Calculated properties

Q: What does r²SCAN+rVV10 give for ErSF (#129) (remark: 4f moments left out)?
A: The net spin moment is 0.00 μ_B/atom.

Q: What does r²SCAN give for L21 GdAu₂In (remark: the magnetic order is undecided)?
A: The net spin moment is 0.00 μ_B/atom.

Q: What does r²SCAN give for Hf₂CBi (#194)?
A: The net spin moment is 0.00 μ_B/atom.

Q: What does r²SCAN give for Al₂CTe (#122)?
A: The net spin moment is 0.00 μ_B/atom.

Q: What does r²SCAN give for AgAu4Sn (C2)?
A: The net spin moment is 0.00 μ_B/atom.

Q: What does r²SCAN give for YAl2Si2 (P-3m1)?
A: The net spin moment is 0.00 μ_B/atom.

Task: estimate the HSE06 result for LaZnPO (#129).
Answer: net spin moment 0.00 μ_B/atom

Q: What does r²SCAN give for Na₄Ge₂Si₃O₁₂ (#167)?
A: The net spin moment is 0.00 μ_B/atom.

Q: What does r²SCAN+rVV10 give for In₃AlSb₄ (#215)?
A: The net spin moment is 0.00 μ_B/atom.

Q: What does r²SCAN give for Ni₅Cu₇ (#65) (remark: the magnetic order is undecided)?
A: The net spin moment is 0.19 μ_B/atom.

Task: estimate the r²SCANh result for Bi₈Ge₅O₂₀(CO₄) (#82).
Answer: net spin moment 0.00 μ_B/atom

Task: estimate the r²SCAN result for Nb₂CS MAX phase (#194).
Answer: net spin moment 0.00 μ_B/atom

Task: estimate the r²SCAN+rVV10 result for Mg₂Ga₂S₅ (#164).
Answer: net spin moment 0.00 μ_B/atom

Q: What does r²SCAN+rVV10 give for Sn₈Te₇S (#160)?
A: The net spin moment is 0.00 μ_B/atom.

Q: What does r²SCAN give for HfTiC₂ (#166)?
A: The net spin moment is 0.00 μ_B/atom.

Q: What does HSE06 give for Bi₃AsTe₆ (#160)?
A: The net spin moment is 0.00 μ_B/atom.

Task: estimate the r²SCAN+rVV10 result for Ge₅Se₇ (#12).
Answer: net spin moment 0.00 μ_B/atom

Q: What does r²SCAN+rVV10 give for InGaO₂ (#155)?
A: The net spin moment is 0.00 μ_B/atom.

Task: estimate the r²SCAN+rVV10 result for Sr8As5I (I-4).
Answer: net spin moment 0.00 μ_B/atom

Q: What does r²SCAN give for NaGaSiO₄ (#173)?
A: The net spin moment is 0.00 μ_B/atom.

Q: What does r²SCAN give for Ta2BeB (P21/m)?
A: The net spin moment is 0.00 μ_B/atom.

Task: estimate the r²SCAN+rVV10 result for ZnBeGe2N4 (Pc).
Answer: net spin moment 0.00 μ_B/atom

Q: What does r²SCAN give for ErAsSe (#62) (remark: 4f moments left out)?
A: The net spin moment is 0.00 μ_B/atom.

Q: What does PBEsol give for Ti2SiN (P63/mmc)?
A: The net spin moment is 0.00 μ_B/atom.

Task: estimate the r²SCAN+rVV10 result for Zr₃AlO (#221) (remark: the magnetic order is undecided).
Answer: net spin moment 0.15 μ_B/atom

Q: What does r²SCAN give for Nb₃AlC₂ (#194)?
A: The net spin moment is 0.00 μ_B/atom.

Q: What does r²SCAN give for calcium thiogallate (#66)?
A: The net spin moment is 0.00 μ_B/atom.

Task: estimate the r²SCAN result for CaCu4Ag (Cmmm).
Answer: net spin moment 0.00 μ_B/atom

Q: What does r²SCAN give for Mo₄Al (#87)?
A: The net spin moment is 0.00 μ_B/atom.

Q: What does r²SCAN give for Ca3N2 (C2/m)?
A: The net spin moment is 0.00 μ_B/atom.

Q: What does r²SCAN give for příbramite (copper antimony diselenide) (#62)?
A: The net spin moment is 0.00 μ_B/atom.

Task: estimate the r²SCAN+rVV10 result for MgSc2Te4 (Fd-3m).
Answer: net spin moment 0.00 μ_B/atom